Calculated properties

europium zinc silicide Eu$_{2}$ZnSi$_{3}$ (P6/mmm, No. 191) by DFT-r2SCAN -> volume 21.4 Å^3/atom